Calculated properties

According to DFT (PBE), Ga3NAs2 (space group P3m1) has a D_calc of 5.273 g cm⁻³, an avg. NN distance r_NN of 2.230 Å, a cell length a of 3.804 Å, a c of 9.373 Å and an average distance from the N site to its 4 nearest neighbors of 2.182 Å.

At the PET-OMAD-S (machine-learned potential) level, C₅Ge₂Sn₅ (space group Cm, no. 8) (remark: doubtful: it relaxed to a cell whose proportions differ from the given one's by over 8%) shows a lowest ω_opt(Γ) (< 0 if imaginary) of -163.5 1/cm.